Simulation summary

Formula, System, Method, Remark, Result
SiHMe3 adsorbed on β-Si3N4(0001) with 6.0 NH2 and 6.0 NH per nm², "coverage 0.67 per nm², intact", rev-vdW-DF2//r2SCAN+rVV10, not checked against measurements, ΔE_ads (negative means binding) -0.36 eV
Si40O40N18C10H14 model of amorphous SiOCN with 11 at.% hydrogen, "reaction Si-N + H2 → Si-H + H-N of one molecule with one Si-N bond, at one 1.77 Å bond picked as typical, with the attacked Si bonded to 1 O, 2 N and 1 C, and the leaving N to 3 Si at angles of 107° and 122° to the bond, at the transition state", r2SCAN+rVV10, the glass is a bond-switching model; the attacked bond doesn't fully break, net Bader charge of the silicon atom under attack 3.00 e; net Bader charge on the departing N -2.12 e; Bader charge q of the attacking H from the incoming molecule -0.55 e; net Bader charge on the transferring H 0.37 e
elementary step MoO2F* + * → MoOF* + O* on Mo(111), -, r2SCAN+rVV10//rev-vdW-DF2, the same calculation in rev-vdW-DF2 missed its lab check, barrier height from the adsorbed reactant to the transition state 1.16 eV
amorphous In-Ga-Zn-O (In:Ga:Zn = 2:1:3), "O atom (bonded to 2 In and 1 Ga at 1.89 to 2.23 Å), defect-free, quenched sample 2", HSE06 on r2SCAN geometries, such values missed their lab check; a learned potential made the glass, ¹⁷O quadrupolar coupling constant C_Q 5.27 MHz